## bare W(110) versus amorphous Si3N4 with 4.3 NH2 and 4.3 NH per nm², initial uptake of trichloro(cyclopentadienyl)hafnium after the inhibitor acetic acid (100 Pa; a layer with a one-molecule gap in each cell wherever it stays), precursor at 10 Pa
transition-state theory on optB88-vdW//r2SCAN+rVV10 (no better than guessing on published processes) results
remark: r2SCAN+rVV10 missed its lab check on sticking probabilities; first steps on ideal surfaces, not a film's selectivity; one patch of a glass that a learned potential made; the limits are for a further step that takes 1 s or no time; the slab has a lower form; this approach missed its lab check on selectivity; uptake on Si3N4 may be too low; uptake on W(110) is rough
lower bound on log10 of the ratio of uptake rates, W(110) to Si$_{3}$N$_{4}$, at 150 °C: -34.7
lower bound on log10 of the ratio of uptake rates, W(110) to Si$_{3}$N$_{4}$, at 250 °C: -22.5
lower bound on log10 of the ratio of uptake rates, W(110) to Si$_{3}$N$_{4}$, at 350 °C: -20.7
upper bound on log10 of the uptake-rate ratio, W(110) to Si$_{3}$N$_{4}$, at 150 °C: -18.8
upper bound on log10 of the uptake-rate ratio, W(110) to Si$_{3}$N$_{4}$, at 250 °C: -14.9
upper bound on log10 of the uptake-rate ratio, W(110) to Si$_{3}$N$_{4}$, at 350 °C: -12.3